First-principles data

* InCuO (Cmme): GGA-PBEsol (remark: doubtful: it includes the strain energy of another functional's geometry) energy of formation -0.44 eV per atom